Relaxed structures from a DFT study of the gas-phase protolysis TaBr5 + (CH3)3CNH2 → Ta((CH3)3CNH)Br4 + HBr

They can include metastable forms and fragments. Learned potentials proposed many of the starting structures.

A free molecule (4 Br, 4 C, 10 H, 1 N and 1 Ta atoms, singlet), relaxed in ωB97X-D3(BJ):
20
pbc="F F F"
Ta -1.206 -1.918 0.957
Br -3.322 -1.728 -0.27
Br -0.298 -3.133 -1.009
Br -2.401 -1.162 3.003
Br -0.08 -3.576 2.381
C 1.768 0.118 -0.671
H 2.168 0.804 -1.434
H 1.724 -0.894 -1.099
H 2.466 0.105 0.181
C 0.375 0.576 -0.227
C 0.434 1.963 0.421
H -0.562 2.272 0.772
H 1.127 1.972 1.279
H 0.793 2.706 -0.307
C -0.601 0.59 -1.404
H -1.605 0.895 -1.075
H -0.25 1.307 -2.161
H -0.673 -0.398 -1.879
N -0.114 -0.371 0.812
H 0.259 -0.127 1.73

The reactants' complex (5 Br, 4 C, 11 H, 1 N and 1 Ta atoms, singlet), relaxed in ωB97X-D3(BJ):
22
pbc="F F F"
Ta 1.582 -1.802 1.07
Br 0.176 -2.189 3.106
Br 2.739 -1.208 -1.025
Br 0.126 -3.35 -0.208
Br 3.227 -3.415 1.79
Br 2.572 0.197 2.15
C -0.711 -0.137 -1.698
H -1.502 -0.898 -1.61
H 0.218 -0.641 -1.993
H -0.997 0.561 -2.5
C -0.545 0.637 -0.391
C -1.874 1.307 -0.013
H -1.786 1.855 0.94
H -2.171 2.027 -0.79
H -2.681 0.563 0.086
C 0.557 1.69 -0.487
H 0.671 2.231 0.465
H 0.292 2.422 -1.265
H 1.525 1.244 -0.746
N -0.213 -0.331 0.718
H -1.004 -0.965 0.814
H -0.2 0.198 1.588
